compound	space group	case	expt.	functional	remark	result
GaTi3N2	P63/mmc	(20-23) surface	-	r2SCAN	-	surface energy σ 2.13 J/m²
Zr6MnRu3Al2O2	R-3m	-	-	PBEsol	-	formation energy from the elements -1.20 eV/atom
Mg₂CoO₄	Imma, No. 74	-	-	r²SCAN+U	-	theoretical E_gap 1.25 eV
Nb₅Si₂	P4/mbm, No. 127	-	-	r2SCAN	-	formation energy from the elements -0.51 eV/atom
ZnIn₂SnSb₄	I4̄2m, No. 121	-	-	r²SCAN+rVV10	-	formation energy from the elements -0.14 eV/atom
ZrTa₄Mn₅	R3̄m, No. 166	-	-	r2SCAN	-	cell volume per atom 14.4 Å³ per atom
Li₃GeS₂	P2/m, No. 10	-	-	r2SCAN	-	net magnetization 0.00 μ_B/atom
Nb₆Mn₆Si₄BAs	P6̄2m, No. 189	double counting: fixed, bands: r2scan, kelvin: 600	-	r²SCAN+DMFT at 600 K with a fixed double counting	-	relative DMFT spectral weight of the magnetic ions at the poorer gap edge (taken as 0 for no gap or a gap set by a wide band) 0.00 %
Cu₂TiO₅	C2/m, No. 12	-	-	r2SCAN	-	maximum local moment m_max 0.82 μ_B; magnetisation μ_0M 0.00 T; energy of the lowest non-ferromagnetic order relative to the ferromagnetic state -114 meV per magnetic atom
Si5C2F12	P-43m	-	-	rev-vdW-DF2	-	formation energy from the elements -2.53 eV/atom
Cs4Ag2WSiS8	C2	-	-	HSE06	-	theoretical E_gap 2.06 eV
Na₄WO₅	C2/m, No. 12	-	-	r2SCAN	-	density 4.98 g cm⁻³; energy above the convex hull of competing phases 6 meV/atom; cohesive energy 4.82 eV/atom
Cs3FeI5	I4/mcm	-	-	r²SCAN+U+rVV10	the magnetic order is undecided	maximum local moment m_max 3.58 μ_B; magnetisation μ_0M 0.11 T; energy of the lowest non-ferromagnetic order relative to the ferromagnetic state 0.0 meV per magnetic atom
CuCoGeO₄	Imma, No. 74	-	-	r²SCAN+U+rVV10	-	cell volume per atom 10.2 Å³ per atom
Lu₃Fe₂Si₂As	Cmcm, No. 63	-	-	r2SCAN	-	theoretical E_gap 0.00 eV
Nb₂SiO₇	P1̄, No. 2	-	-	r2SCAN	-	cell volume per atom 12.8 Å³ per atom
Ca₃As₂ (tricalcium diarsenide)	R3̄c, No. 167	-	-	diffusion Monte Carlo on cohesion (with LDA's fixed nodes, against r²SCAN)	-	diffusion Monte Carlo correction to the cohesive energy -0.24 eV/atom
Cs₂NiO₃	Cmce, No. 64	-	-	r2SCAN	-	maximum local moment m_max 1.79 μ_B; magnetisation μ_0M 0.00 T; energy of the lowest non-ferromagnetic order relative to the ferromagnetic state -253 meV per magnetic atom
NaSr3Ti2V2N8	P4mm	-	-	r2SCAN	-	density 4.45 g cm⁻³; energy above the convex hull of competing phases 61 meV/atom; cohesive energy 5.32 eV/atom
NdNi₂SbO₆	Pnma, No. 62	-	-	r²SCAN+U+rVV10	-	cell volume per atom 11.5 Å³ per atom
MgFe₄O₅	C222₁, No. 20	-	-	PBEsol+DMFT at 600 K, paramagnetic	-	highest DMFT-calculated instantaneous local moment along the quantization axis 3.87 μ_B; largest long-time local moment (z component, paramagnetic DMFT) 3.85 μ_B; paramagnetic bandgap E_g calculated with DMFT 1.7 eV
CaMnAl₂O₆	P2₁/c, No. 14	-	-	r²SCAN+U+rVV10	-	density 4.19 g cm⁻³; energy above the convex hull of competing phases 4 meV/atom
VO (vanadium(II) oxide)	Cmcm, No. 63	-	VO (rock-salt, Fm-3m): density 5.758 g/cm³ (287 K)	r²SCAN+U	-	density 5.55 g cm⁻³; energy above the convex hull of competing phases 19 meV/atom
K₂Ba₂Fe₃Ru₅As₄P₄	Cmm2, No. 35	double counting: fixed, bands: r2scan, kelvin: 600	-	r²SCAN+DMFT at 600 K with a fixed double counting, paramagnetic	-	PM-state E_gap (DMFT) 0.0 eV; effective mass enhancement from dynamical mean-field theory 1.42; Sommerfeld coefficient γ per formula unit from DMFT 35.6 mJ/(mol K²); largest long-time local moment (z component, paramagnetic DMFT) 0.55 μ_B; highest DMFT-calculated instantaneous local moment along the quantization axis 1.85 μ_B